Rb2TlPO4 [I-42m]
functional: HSEsol
computed Eg: 4.53 eV

LaAuZnP2 [P3m1], with the lattice vectors of LaAuZnAs2
functional: r²SCAN+D3(BJ)-ATM
computed Eg: 0.00 eV

Sr3Sc2O5Te [P4/mmm]
functional: HSE
computed Eg: 3.18 eV

Bi2In2S5O [P1], -2.25% isotropic strain within the (010) plane
functional: DD-PBE0
computed Eg: 1.80 eV